Calculated properties

According to the Boltzmann equation for a metal (r2SCAN, scaled by Ziman's formula, with PBEsol's spin-orbit correction), Y3HfN4 (Cmmm) has a phonon-limited resistivity at 77 K by Ziman's formula in r2SCAN, with any correction for spin-orbit coupling of 1.05 μΩ cm.